Task: estimate the scalar-relativistic r2SCAN result for the Al + P system (two neutral atoms in free space) (lowest electronic state found, spin-unrestricted).
Answer: twice the total spin projection (2S_z) at 2 Å 2

Task: estimate the DFT (r2SCAN) result for the Σ7 (321)[-111] symmetric tilt grain boundary in fcc Rh (remark: this method missed its lab check).
Answer: E_GB 1.349 J m-2 and ΔV/A 0.25 Å

Q: What does scalar-relativistic PBE0 give for the Ca + Xe system (two neutral atoms in free space) (lowest electronic state found, relative to the separate atoms) (remark: not checked against measurements)?
A: The E_int at R = 2 Å is 7.699 eV, the E_int at R = 2.2 Å is 4.167 eV, the E_int at R = 2.4 Å is 2.309 eV, the E_int at R = 2.6 Å is 1.335 eV, the E_int at R = 2.8 Å is 0.813 eV and the E_int at R = 3 Å is 0.518 eV.

Task: estimate the HSE06 on r2SCAN+rVV10 geometries result for HfO₂:Ce in the polar orthorhombic phase at 6.25% cation substitution, the dopants filling adjacent (010) cation planes in turn (stress-free, Hf30Ce2O64 cell, uniform polarization reversal with oxygen crossing the cation planes, through Pbcm).
Answer: calculated band gap E_g (at the transition state) 4.03 eV

Q: What does harmonic transition-state theory on rev-vdW-DF2 give for the reaction CHNH* → CH* + NH* on Al-terminated Al3Ta(110) (remark: this method missed its lab check on barriers)?
A: The log10(k_1/s⁻¹), forward step, T = 200 °C is 5.1, the log10(k_1/s⁻¹), forward step, T = 300 °C is 6.5, the log10(k_1/s⁻¹), forward step, T = 400 °C is 7.4 and the log10 of the reverse rate constant in s⁻¹ at 300 °C, per site at unit coverages is -1.8.

Task: estimate the LAK on r2SCAN geometries result for an O atom (bonded to 2 In, 1 Ga and 1 Zn; 3.74 Å from the defect) at an O vacancy holding two H (charge +2; as one H on metal and a hydroxyl; the missing O was bonded to 3 In and 1 Zn; nearest metals Zn at 1.7 Å, In at 2.2 Å, In at 2.3 Å, In at 2.5 Å and Zn at 3.0 Å) in InGaZnO₄ in the amorphous phase (remark: such values missed their lab check; a learned potential made the glass).
Answer: C_Q (e²qQ/h) of ¹⁷O 1.11 MHz

Q: What does ωB97M-V//ωB97X-D3(BJ) give for the gas-phase dissociation WO2(OH)(OtBu)⁻ → WO(OH)(OtBu) + O⁻ (remark: not checked against measurements)?
A: The reaction energy for dissociation at 0 K is 6.37 eV.

Q: What does r2SCAN+rVV10 give for the reaction Si-O + HF → Si-F + H-O of one molecule with one Si-O bond in bond-switch-generated a-SiO₂ of normal density (at one 1.64 Å bond picked for a low product, with the attacked Si bonded to 4 O, and the leaving O to 2 Si at an angle of 143° to the bond) (remark: not checked against measurements; the glass is a bond-switching model)?
A: The pre-reactive complex energy relative to the separated reactants (free molecule and empty glass) is -0.37 eV.

Q: What does B3LYP-D4/C-PCM give for the intermediate in the aqueous cleavage of the Si-Br bond of Si(SiH3)3-Br (a cluster model of silicon after a halogen's etch) by water (helped by F⁻) (3 further explicit waters, etchant at 1 mol/L, associative path; at this point: adduct)?
A: The Si–Br distance to the leaving group is 2.925 Å, the Si–O distance to the incoming group is 1.816 Å and the new bond–leaving group bond angle is 179 deg.

Task: estimate the HSE06-D3(BJ)//r2SCAN+rVV10 result for the reaction OH* + aniline → NHPh* + H2O (surface group's replacement) on hydroxylated bixbyite In2O3(111), with 3.4 bridging OH per nm² (1.78 nm² cell) (remark: not checked against measurements).
Answer: pre-reaction adsorption energy, negative when bound -1.78 eV and reaction energy at the most stable site found, from separated reactants to separated products -0.47 eV

Q: What does DD-RSH-CAM give for O-site P in trigonal yttrium oxyfluoride (remark: a further charge may be stable; this method missed its lab check)?
A: The most positive stable charge state is 5 e and the lowest stable charge state is -1 e.

Q: What does harmonic transition-state theory on RPBE//rev-vdW-DF2 give for the decomposition step of surface-bound cyclic C(CH)CHCHCHCH to cyclic C(C)CHCHCHCH plus adsorbed H on Ru(0001)?
A: The log10(k_1/s⁻¹), forward step, T = 200 °C is 9.9, the log10(k_1/s⁻¹), forward step, T = 300 °C is 10.5, the log10(k_1/s⁻¹), forward step, T = 400 °C is 10.9 and the log10 of the reverse rate constant in s⁻¹ at 300 °C, per site at unit coverages is 7.8.

Q: What does optB88-vdW//rev-vdW-DF2 give for the SiI dissociation step on Co/Si-terminated CoSi(100) (SiI(a) → I(a) + Si(a)) (remark: the same calculation in rev-vdW-DF2 missed its lab check)?
A: The E_a from the adsorbed reactant is 0.16 eV.

Task: estimate the LAK on r2SCAN geometries result for P63mc GaN containing 1.2×10²¹ cm⁻³ of Zn_Ga substitutional defects (2.78% of Ga sites) (periodic array of neutral dopants, at the undoped r2SCAN lattice, no spin-orbit coupling) (remark: not checked against measurements; one dopant per cell can't show mixed charge states).
Answer: number of free holes per dopant atom 1

Task: estimate the r2SCAN+rVV10 on r2SCAN geometries result for Al interstitial in a-ZrSiO₄ (Fermi level at mid-gap) (remark: not checked against measurements; a learned potential made the glass).
Answer: charge state with the lowest formation energy 3 e

Q: What does B2GP-PLYP-D3(BJ)//ωB97X-D3(BJ) give for gaseous ZrF3(NMe2) (name: (dimethylamido)trifluorozirconium) (remark: not checked against measurements)?
A: The ionization energy without geometry relaxation is 9.17 eV, the AIE is 8.52 eV, the AEA is 0.19 eV and the negative-ion vertical detachment energy is 1.42 eV.